Calculated properties

[GGA-PBEsol] NiO2 in I4/m, (110) surface, 13.3 Å film: vacuum work function = 7.46 eV
[GGA-PBE] TiMoCS in P-6m2, (11-20) surface, 4.8 Å film: vacuum work function = 4.45 eV